1. few-layer WS2 (4 layers, stacking order AbA CaC AcA CbC), site order: bottom to top, uppercase = anion: r²SCAN+rVV10 (remark: not checked against measurements) contribution of layer 1 from the bottom to the conduction band minimum 10 %, contribution of layer 2 from the bottom to the conduction band minimum 40 %, contribution of layer 3 from the bottom to the conduction band minimum 40 %, contribution of layer 4 from the bottom to the conduction band minimum 10 %